Computed values

Calculations on a Hg_{Si} center in zinc-blende SiGe (atomically ordered alloy, net magnetization 1 μB/cell (q = -1), 0 μB/cell (q = -2)) with HISS (remark: such values missed their lab check) yield a full width at half maximum of the emission band at 0 K for electron capture at charge -1 of 0.13 eV and an emission linewidth at 0 K for hole capture by the -2 charge state of 0.11 eV. With CCSD(T)//ωB97X-D3(BJ), we obtain for the gas-phase dissociation SH(OEt) → S(OEt) + H (remark: not checked against measurements) a bond cleavage energy at 0 K of 3.26 eV. With RPBE-D3//r2SCAN+rVV10, we obtain for ZrCl4 on the 2×1 Ge(100) surface, each dimer half OH- and half H-terminated, with the OH ends all on one side of the row (coverage 0.78 per nm², reacted: split into ZrOHCl3 (with OH from the surface, on O) and Cl (on Ge), 1 Zr-Cl bond opened) (remark: not checked against measurements; other products may be lower) a ΔE_ads, reactive, from the gas phase (exothermic < 0) of -1.50 eV. Calculations on aqueous [Co(C3H3N2)(H2O)5]²⁺ (octahedral, quintet, ligand bound by 1 ring N; ligand, in any protonation state: imidazole) with ωB97M-V/SMD//B3LYP-D4 with 12 explicit outer waters (remark: a ligand is largely a radical, so the oxidation state is only formal) yield a summed IAO partial charge of the outer waters of 0.49 e. Calculations on the Nb_{Mo}-N_{S} associate in molybdenite (MoS2) (P63/mmc) (2H structure with measured lattice constants, Cs-symmetric defect in charge state 0) with HSE06 hybrid DFT yield a mean separation of the defect's nitrogen atom from 2 neighbouring molybdenum atoms of 1.977 Å. Calculations on the initial uptake of (cyclopentadienyl)tris(dimethylamido)hafnium after the inhibitor 3-hexyne (100 Pa; a full layer wherever it stays) on clean Cu(111) compared with amorphous SiO2 with an OH density of 4.1 nm⁻² (at 10 Pa precursor) with transition-state theory on optB88-vdW//r2SCAN+rVV10 (no better than guessing on published processes) (remark: r2SCAN+rVV10 missed its lab check on sticking probabilities; first steps on ideal surfaces, not a film's selectivity; one patch of a glass that a learned potential made; the slab has a lower form; this approach missed its lab check on selectivity; uptake on Cu(111) is rough) yield a log10 of the ratio of the uptake rate on Cu(111) to that on SiO2 at 150 °C of -0.1, a log10 of the ratio of the uptake rate on Cu(111) to that on SiO2 at 250 °C of -0.8 and a log10 of the ratio of the uptake rate on Cu(111) to that on SiO2 at 350 °C of -1.6. With ωB97M-V//r2SCAN+rVV10, we obtain for SiH3(NMe2) adsorbed on β-Si3N4(0001) with 6.0 F and 6.0 NH per nm² (undissociated, 0.67 molecules/nm²) (remark: not checked against measurements) an adsorption energy E_ads (negative = exothermic) of -0.56 eV. Calculations on the reaction Al-O + H2S → Al-SH + H-O of one molecule with one Al-O bond in vitreous Al2O3 (one site selected for a low-lying transition state and product, d(Al–O) = 1.88 Å, ∠Al–O–Al = 94° and 131° involving this bond, attacked Al with 5 O neighbors, leaving O with 3 Al) with transition-state theory on r2SCAN+rVV10 (remark: not checked against measurements; a learned potential made the glass; other bonds change too; may be several orders of magnitude too high; the search is unsure in glasses with a metal; the attacked bond doesn't fully break; a higher saddle may lie on the way; no tunnelling or back reaction) yield a log10 of the rate constant in s⁻¹ from the pre-reaction complex at 25 °C of 9.0 and a log10 of the rate in s⁻¹, normalized per bond, at the equilibrium gas loading for 1 bar and 25 °C of -9.4. With PBE0-D3(BJ) on r2SCAN+rVV10 geometries, we obtain for the reaction Zr-O + NH3 → Zr-NH2 + H-O of one molecule with one Zr-O bond in vitreous ZrO2 (at one 2.18 Å bond picked for a low product, with the attacked Zr bonded to 6 O, and the leaving O to 4 Zr at angles of 100°, 103° and 106° to the bond) (remark: not checked against measurements; a learned potential made the glass; other bonds change too; the search is unsure in glasses with a metal) a reactant complex energy with respect to the isolated molecule and the empty glass of -0.08 eV. Calculations on the aqueous equilibrium [In(H2O)6]³⁺ + C2H8N2 ⇌ [In(C2H8N2)(H2O)4]³⁺ + 2 H2O (ligand, in any protonation state: ethylenediamine) with r2SCAN-D4/SMD//B3LYP-D4 with no outer waters (remark: the same calculation in ωB97M-V/SMD missed its lab check; the method's mean absolute error on like measurements is 8.8 log units) yield a log10 of the stability constant at 25 °C of 16.8. Calculations on the etch step CF3I(g) → CF3 (on 1 O and 2 Sr) + I (on 2 Sr) (CF3I breaking its C-I bond) on clean tetragonal SrTiO3(001) with SrO as the outermost layer (in-plane supercell area: 1.21 nm2) with ωB97M-V//r2SCAN+rVV10 (remark: not checked against measurements) yield a barrier height measured from the adsorbed state of 1.96 eV, a relative energy of the transition state, with the separated reactants as zero of 1.16 eV and an E_b,rev of 4.92 eV. Calculations on a free-standing (11-20) film of 10 cation layers cut from wurtzite (P63mc) GaN (with 3 HF taken up on each face per 29 Å² cell) with r2SCAN+rVV10 (remark: not checked against measurements; some molecules are loosely bound and turn easily; sensitive to the arrangement of H) yield an average bond distance in metal layer 7 counting from the face with the higher vacuum energy of 1.946 Å, an average bond distance in metal layer 8 counting from the face with the higher vacuum energy of 1.953 Å, an average bond distance in metal layer 9 counting from the face with the higher vacuum energy of 1.925 Å and an average bond distance in metal layer 10 counting from the face with the higher vacuum energy of 1.916 Å. Calculations on a Ga atom (bonded to 4 O; to 5 O without the defect; 2.26 Å from the defect) at an O vacancy holding one H (charge +1; as H on metal; the missing O was bonded to 2 Ga and 2 Zn; nearest metals Zn at 1.7 Å, Ga at 1.7 Å, Ga at 2.3 Å, Zn at 2.6 Å and Zn at 3.6 Å) in amorphous-phase InGaZnO4 with HSE06 on r2SCAN geometries (remark: such values missed their lab check; a learned potential made the glass; the sign means little, as η is near 1) yield a ⁷¹Ga C_Q of -9.8 MHz. With r2SCAN meta-GGA, we obtain for an O atom (bonded to 2 In and 1 Ga; 2.87 Å from the defect) at interstitial H (charge +1; as a hydroxyl; nearest metals Ga at 2.3 Å, Zn at 2.5 Å, In at 2.7 Å, Ga at 2.7 Å and Zn at 2.8 Å) in a-InGaZnO (In:Ga:Zn = 2:1:1) (remark: not checked against measurements; a learned potential made the glass; without the cell's charged background, about 0.2 eV higher per unit of positive charge; with the core hole its sign may differ) an initial-state oxygen 1s core-electron binding energy minus its mean value in the film without defects of 0.05 eV and a ΔE_B(O 1s, initial state) with respect to the same site in the defect-free cell of 0.04 eV. With optB88-vdW//rev-vdW-DF2, we obtain for conversion of surface-bound cyclo[C(CHCH3)CHCHCHCH] to cyclo[C(CHCH2)CHCHCHCH] by O adatoms, with OH* as co-product, on Mo(110) (remark: not checked against measurements) a reaction energy with each species adsorbed separately of 0.38 eV. With HSE06-D3//r2SCAN+rVV10, we obtain for Ti(OMe)4 adsorbed on amorphous HfO2 with 6.7 OH per nm² (undissociated, 0.84 molecules/nm²) (remark: not checked against measurements; one small patch, and a learned potential made the glass; counts from the monomer, though the vapour can be largely dimers; a bond of the surface opens) an adsorption energy E_ads (negative = exothermic) of -2.50 eV.